Simulation summary

| Compound | Symmetry | Functional | Energy of formation [eV/atom] |
|---|---|---|---|
| ZnCo2Zr | Fm-3m | r²SCAN | -0.2 |
| AcTlO3 | P21/m | r²SCAN | -2.2 |
| Sr8As5S | I-4 | r2SCAN+rVV10 | -1.5 |
| PuNpO6Br2 | C2/m | r2SCAN+U | -2.1 |
| FeBiSbO6 | P-3 | r2SCAN+U | -1.5 |
| Zn2Co2Ge | P4/mbm | r²SCAN | 0.1 |
| La3TcO9B | P63 | r²SCAN | -3.0 |
| Pt2Mg2Y | I4/mmm | r²SCAN | -0.9 |
| Rh4MnLa2Ge3 | P-4m2 | r²SCAN | -0.9 |
| In2Mg5 | Ibam | r²SCAN | -0.1 |
| Sc6As2TeS3 | C2/m | r²SCAN | -1.8 |
| RuNb3 | Fm-3m | r²SCAN | -0.2 |
| Ni2PaCaP2 | P-3m1 | r²SCAN | -1.2 |
| InTlK2Cl6 | R3 | r2SCAN+rVV10 | -1.7 |
| TlK2RbBr6 | R3 | r2SCAN+rVV10 | -1.4 |
| BiPd4 | Imma | r²SCAN | -0.1 |
| Au2La5C2 | Pbam | r²SCAN | -0.6 |
| InHg10Ba3 | Immm | r²SCAN | -0.5 |
| BiCsS2 | R-3m | r2SCAN+rVV10 | -0.9 |
| IrHf6As2 | P-62m | r²SCAN | -0.8 |
| Pa4CdO10 | I4/m | r²SCAN | -3.6 |
| NiPdPtAl | I-4m2 | r²SCAN | -0.6 |
| KLu2CuS4 | Cmcm | r²SCAN | -1.9 |
| Cu2RbTeSe | I4mm | r²SCAN | -0.6 |